Computed values

S1 Sn6 Te5 (P-3m1), at 1 GPa by DFT-r2SCAN (remark: without LO-TO splitting) -> highest phonon wavenumber at q = 0 (without LO–TO splitting) 185 cm⁻¹
KTlPb2Br6 (R3) by PET-MAD-S 1.6 (machine-learned potential) (remark: without LO-TO splitting) -> highest phonon wavenumber at q = 0 (without LO–TO splitting) 155 cm⁻¹
NiSn (Pmmn) by HSE03 (remark: without LO-TO splitting) -> highest phonon wavenumber at q = 0 (without LO–TO splitting) 227 cm⁻¹
Cu1 N1 Sn2 Zr1 (P4/mmm) by DFT-PBEsol (remark: without LO-TO splitting) -> highest phonon wavenumber at q = 0 (without LO–TO splitting) 494 cm⁻¹
Al2 Ga1 N3 (Imm2) by DFT-PBEsol (remark: without LO-TO splitting) -> highest phonon wavenumber at q = 0 (without LO–TO splitting) 715 cm⁻¹
Ga2 Gd1 Ir2 (I4/mmm) by DFT-PBEsol (remark: without LO-TO splitting) -> highest phonon wavenumber at q = 0 (without LO–TO splitting) 269 cm⁻¹
Mg1 Se3 Zn2 (P31m) by PET-OMAD-S+D3(BJ) (machine-learned potential) (remark: without LO-TO splitting) -> highest phonon wavenumber at q = 0 (without LO–TO splitting) 311 cm⁻¹
Al3 Ge2 Mg3 Pt1 (P-62m) by DFT-HSE06 (remark: without LO-TO splitting) -> highest phonon wavenumber at q = 0 (without LO–TO splitting) 342 cm⁻¹